DFT results

(001)-oriented fcc Cu surface, t_film = 14.3 Å; DFT-PBE; D(E) averaged from about 0.2 eV below to about 0.2 eV above EF: 0.284 states/eV per atom
Co-Ag-Cu compound CoAg2Cu (space group P4mm), (110) facet, t_film = 5.8 Å; DFT-PBE; D(E) averaged from about 0.2 eV below to about 0.2 eV above EF: 0.728 states/eV per atom; spin polarisation of the electronic states near the Fermi level: -52.78 %; maximum local spin moment: 1.724 μB
NbTiGe2 (niobium titanium germanide) (space group Cmmm); DFT-PBEsol; D(E) averaged from about 0.2 eV below to about 0.2 eV above EF: 0.566 states/eV per atom
In-Ga compound InGa (space group Pm-3m), (110) facet, t_film = 15.0 Å; DFT-r2SCAN (remark: doubtful); D(E) averaged from about 0.2 eV below to about 0.2 eV above EF: 0.387 states/eV per atom
TaNb3N4 (tantalum niobium nitride) (space group Imm2), (100) facet, t_film = 5.9 Å; DFT-PBEsol; D(E) averaged from about 0.2 eV below to about 0.2 eV above EF: 0.632 states/eV per atom
Au-In-Sn-Bi compound Au2InSnBi2 (space group R3m); DFT-r2SCAN (remark: doubtful); D(E) averaged from about 0.2 eV below to about 0.2 eV above EF: 0.439 states/eV per atom
orthorhombic WTe2, two-dimensional (2D) nanosheet, 1-layer slab; DFT (LDA); D(E) averaged from about 0.2 eV below to about 0.2 eV above EF: 0.177 states/eV per atom
Ru-Rh-Al compound RuRhAl2 (space group P4/mmm), (110) facet, t_film = 10.5 Å; DFT-PBEsol; D(E) averaged from about 0.2 eV below to about 0.2 eV above EF: 0.600 states/eV per atom
MoAlSi (molybdenum aluminum silicide) (space group P3_212), (0001) facet, t_film = 8.8 Å; DFT (LDA); D(E) averaged from about 0.2 eV below to about 0.2 eV above EF: 0.661 states/eV per atom
Ni-In-Bi compound Ni3In2Bi2 (space group C2/m), (110) facet, t_film = 4.0 Å; DFT-r2SCAN; D(E) averaged from about 0.2 eV below to about 0.2 eV above EF: 0.614 states/eV per atom
ZrTiSe4 (zirconium titanium selenide) (space group P2/m), two-dimensional (2D) nanosheet, 1-layer slab; PBE+D3(BJ) (remark: doubtful); D(E) averaged from about 0.2 eV below to about 0.2 eV above EF: 0.169 states/eV per atom
(110)-oriented W surface (space group Im-3m), t_film = 8.9 Å; DFT (LDA); D(E) averaged from about 0.2 eV below to about 0.2 eV above EF: 0.755 states/eV per atom
(11-20)-oriented PbZnNP surface (space group P3m1), t_film = 5.7 Å; DFT-PBEsol (remark: doubtful); D(E) averaged from about 0.2 eV below to about 0.2 eV above EF: 0.275 states/eV per atom
Ba-Sr compound Ba3Sr (space group Fm-3m), (110) facet, t_film = 3.4 Å; DFT-PBEsol (remark: doubtful); D(E) averaged from about 0.2 eV below to about 0.2 eV above EF: 2.113 states/eV per atom
NbIrSi (niobium iridium silicide) (space group Pnma), (100) facet, t_film = 9.6 Å; DFT-PBEsol; D(E) averaged from about 0.2 eV below to about 0.2 eV above EF: 0.503 states/eV per atom
(010)-oriented NbTaAsP surface (space group Imm2), t_film = 5.2 Å; PW91; D(E) averaged from about 0.2 eV below to about 0.2 eV above EF: 0.984 states/eV per atom
Ru3Co (space group Imm2), (100) surface, 4.0 Å film; DFT-PBEsol; D(E) averaged from about 0.2 eV below to about 0.2 eV above EF: 1.374 states/eV per atom; spin polarisation of the electronic states near the Fermi level: 4.11 %; maximum local spin moment: 1.668 μB
Fe-Co-Ni compound Fe2CoNi (space group P4/mmm); DFT-PBEsol; D(E) averaged from about 0.2 eV below to about 0.2 eV above EF: 1.171 states/eV per atom; average vF: 2.488 10⁵ m/s; spin polarisation of the electronic states near the Fermi level: -74.65 %; maximum local spin moment: 2.714 μB
Pd, (001) thin film, approximately 10 Å thick, with Cu on the outermost Pd sites; DFT-PBEsol; D(E) averaged from about 0.2 eV below to about 0.2 eV above EF: 1.216 states/eV per atom
Al-W-Mo compound AlWMo (space group I4mm), (100) facet, t_film = 8.1 Å; DFT-PBEsol; D(E) averaged from about 0.2 eV below to about 0.2 eV above EF: 0.805 states/eV per atom
LiC6 (lithium carbide) (space group P6/mmm), (10-10) facet, t_film = 7.5 Å; DFT-r2SCAN; D(E) averaged from about 0.2 eV below to about 0.2 eV above EF: 0.287 states/eV per atom
CoZrP2 (cobalt zirconium phosphide) (space group P4/nmm), (100) facet, t_film = 7.2 Å; DFT-PBE; D(E) averaged from about 0.2 eV below to about 0.2 eV above EF: 0.746 states/eV per atom
D022 TiAl3 (space group I4/mmm); DFT-PBEsol; D(E) averaged from about 0.2 eV below to about 0.2 eV above EF: 0.427 states/eV per atom; average vF: 4.669 10⁵ m/s
MnPSe3 (space group R-3), two-dimensional (2D) nanosheet, 1-layer slab; rev-vdW-DF2 (remark: not the ground state); D(E) averaged from about 0.2 eV below to about 0.2 eV above EF: 0.412 states/eV per atom; spin polarisation of the electronic states near the Fermi level: 48.90 %; maximum local spin moment: 4.032 μB
RuVO4 (ruthenium vanadium oxide) (space group Cmmm); DFT-r2SCAN; D(E) averaged from about 0.2 eV below to about 0.2 eV above EF: 0.516 states/eV per atom
Ta-Mo-Co compound TaMoCo2 (space group Pmmm); DFT-PBE; D(E) averaged from about 0.2 eV below to about 0.2 eV above EF: 0.901 states/eV per atom; average vF: 4.113 10⁵ m/s
Sn-Cu compound SnCu, (10-10) thin film, approximately 7 Å thick, with Ta on the outermost Sn sites; DFT-PBEsol; D(E) averaged from about 0.2 eV below to about 0.2 eV above EF: 1.109 states/eV per atom
NiO (nickel oxide), (001) thin film, approximately 8 Å thick, with Zn on the outermost Ni sites; DFT-PBEsol; D(E) averaged from about 0.2 eV below to about 0.2 eV above EF: 0.182 states/eV per atom; spin polarisation of the electronic states near the Fermi level: -8.50 %; maximum local spin moment: 1.463 μB
(010)-oriented orthorhombic PtSi surface, t_film = 10.8 Å; DFT-PBEsol; D(E) averaged from about 0.2 eV below to about 0.2 eV above EF: 0.321 states/eV per atom
Sc3CoC4 (scandium cobalt carbide) (space group Immm), (100) facet, t_film = 8.4 Å; DFT (LDA); D(E) averaged from about 0.2 eV below to about 0.2 eV above EF: 0.602 states/eV per atom
Janus PtSSe; rev-vdW-DF2 (remark: doubtful); D(E) averaged from about 0.2 eV below to about 0.2 eV above EF: 0.094 states/eV per atom
ScAl2P3 (scandium aluminum phosphide) (space group P-6m2), (11-20) facet, t_film = 7.2 Å; DFT-PBE; D(E) averaged from about 0.2 eV below to about 0.2 eV above EF: 0.289 states/eV per atom